N12 predicts that TaTi₃C₂ (Pm) has a computed energy band gap of 0.00 eV.